ZrMoCN (P-3m1), (0001) in-plane biaxial strain of -3% by PBEsol -> lattice strain perpendicular to the (0001) planes 2.322 %
InGa2Bi3 (P3m1), (0001) in-plane biaxial strain of -0.8% by PBEsol -> lattice strain perpendicular to the (0001) planes 0.613 %
GaAl4Sb5 (R3m), (0001) in-plane biaxial strain of -0.75% by PBE -> lattice strain perpendicular to the (0001) planes 0.379 %
AlGaF6 (R-3), (0001) in-plane biaxial strain of +0.75% by PBE -> lattice strain perpendicular to the (0001) planes -0.317 %
TaMoS4 (P-6m2), +2.4% biaxial strain in the (0001) plane by PBE+D3(BJ) -> lattice strain perpendicular to the (0001) planes -0.561 %
Cd4ZnS3Se2 (R3m), (0001) in-plane biaxial strain of +1.6% by r2SCAN -> lattice strain perpendicular to the (0001) planes -1.303 %
B2NP (R3m), (0001) in-plane biaxial strain of +2% by LDA -> lattice strain perpendicular to the (0001) planes -0.489 %
Hf5CN4 (R-3m), (0001) in-plane biaxial strain of -0.8% by PBE -> lattice strain perpendicular to the (0001) planes 0.609 %
β-Sn3N4 (P63/m), +3% biaxial strain in the (0001) plane by PBEsol -> lattice strain perpendicular to the (0001) planes -1.472 %
MgCdSnGeO6 (R3), (0001) in-plane biaxial strain of -3% by r2SCAN -> lattice strain perpendicular to the (0001) planes 2.548 %
Ru5Co (P-3m1), (0001) in-plane biaxial strain of +3% by PBE -> lattice strain perpendicular to the (0001) planes -1.722 %
FePtNi (P3m1), (0001) in-plane biaxial strain of -2% by PBEsol -> lattice strain perpendicular to the (0001) planes 1.376 %